Calculated properties

Compound, Space group, Functional, Remark, Electronic density of states near the Fermi level (within about 0.4 eV) [states/eV per atom], Spin polarization P close to the Fermi level [%], Maximum spin magnetic moment on a single atom [Bohr magnetons]
Mn-Fe-Ni compound Mn2Fe2Ni3, I4mm, PBEsol, doubtful, 1.226, 9.87, 2.425